Simulation summary

Compound & Symmetry & Functional & DOS within ~0.2 eV of EF [states/eV per atom] & Average band velocity magnitude at EF [10⁵ m/s] & Spin polarization around the Fermi energy [%] & Maximum local spin moment [Bohr magnetons] \\
\hline
samarium sulfide (SmS) & Fm-3m & WC & 3.884 & 0.539 & 95.57 & 5.628 \\